| formula | system | theory | electron affinity [eV] |
|---|---|---|---|
| SnS | sheet, same cell size and shape as PbS | vdW-DF2 | 3.33 |